Computed values

rhombohedral ordered BiSbS1.5Te1.5 (R3m), +3% biaxial strain in the (001) plane by PBE+D3(BJ) (remark: doubtful) → hole mass (harmonic mean over directions) 0.198 m_e